{"compound": "K4AgAuAs2", "space_group": "C2/m", "method": "GGA-PBEsol", "bulk modulus [GPa]": 23}
{"compound": "Cd3SSeTe", "space_group": "P3m1, trigonal", "system": "S-site Br (site 2 of 2), 1/6 substitution", "method": "GGA-PBE", "substitution energy [eV]": 0.32}
{"compound": "ordered Ga0.5In0.5As", "space_group": "P3m1, trigonal", "system": "In-site Zn (site 1 of 2), 1/8 substitution", "method": "LDA", "lattice parameter a [Å]": 4.062, "c-axis length [Å]": 13.52, "doped-site bond distance d_avg, averaged over the 4 nearest neighbours [Å]": 2.397, "change in cell volume per atom [%]": -2.090}
{"compound": "(11-20)-oriented delafossite CoPtO2 surface", "system": "thickness t = 8.6 Å", "method": "PET-MAD-S 1.6 (machine-learned potential)", "surface energy σ [J m-2]": 2.14}
{"compound": "AlGaInAs3", "space_group": "P1, triclinic", "system": "Al-site Ge (site 1 of 2), 1/4 substitution", "method": "MACE-MPA-0 (machine-learned potential)", "substitution energy [eV]": 1.35}
{"compound": "ordered WS0.5Se1.5", "space_group": "P3m1, trigonal", "system": "W-site Nb (next to 3 S and 3 Se), 1/8 substitution", "method": "PBE+D3(BJ)", "substitution energy [eV]": -0.93}
{"compound": "rock-salt MgSe", "method": "GW (G₀W₀@PBEsol)", "calculated bandgap [eV]": 2.85, "expt.": "MgSe (zincblende, F-43m): band gap 4.0 eV"}
{"compound": "thortveitite-type Y2Si2O7", "system": "Si-site Al, 16.7% Al-doped", "method": "AM05", "total magnetization of the cell [Bohr magnetons]": 0.994, "largest atomic spin magnetic moment [Bohr magnetons]": 0.310}
{"compound": "Pd", "space_group": "Fm-3m, cubic", "method": "GGA-PBEsol", "remark": "doubtful", "N(E) within ~0.4 eV of EF [states/eV per atom]": 1.654}
{"compound": "Na2KSbS4", "space_group": "I-42m, tetragonal", "method": "r²SCAN+D3(BJ)", "remark": "doubtful", "CBM effective mass [m_0]": 0.93}
{"compound": "NiPtRu2", "space_group": "Pmmm, orthorhombic", "method": "MACE-MPA-0 (machine-learned potential)", "shear modulus (VRH average) [GPa]": 122.7, "E_Hill [GPa]": 319.6, "isotropic Poisson ratio (VRH)": 0.303, "longitudinal acoustic velocity (polycrystalline average) [km/s]": 5.601, "polycrystalline shear wave velocity [km/s]": 2.979, "Debye temperature from elastic constants [K]": 414.2}
{"compound": "SnSeO4", "space_group": "Pnma, orthorhombic", "system": "Sn-site Fe, 1/4 substitution", "method": "GGA-PBEsol", "total magnetization of the cell [Bohr magnetons]": 4, "largest atomic spin magnetic moment [Bohr magnetons]": 3.142}
{"compound": "quartz (SiO2)", "space_group": "P3221, trigonal", "system": "(0001) surface plane, thickness t = 5.5 Å", "method": "r²SCAN+rVV10", "E_vac − E_CBM [eV]": 4.78, "expt.": "SiO2 (amorphous): electron affinity 0.9 eV (298 K)"}
{"compound": "(010)-oriented MoW5 surface", "space_group": "Cmmm, orthorhombic", "system": "thickness t = 9.0 Å", "method": "GGA-PBE", "electron work function [eV]": 4.79}
{"compound": "ordered Ge0.25Si0.75", "space_group": "Pmn21, orthorhombic", "system": "neutral Si interstitial, 32-atom supercell at +1.5% equibiaxial strain parallel to (001), Si-rich growth conditions", "method": "PET-OMat-S (machine-learned potential)", "E_f [eV]": 3.38}
{"compound": "CoMgO2", "space_group": "Pmn21, orthorhombic", "system": "neutral Co vacancy, 32-atom cell, μi = μi(pure element)", "method": "r²SCAN", "remark": "not the ground state; doubtful: it includes the strain energy of another functional's geometry", "E_f [eV]": 1.85}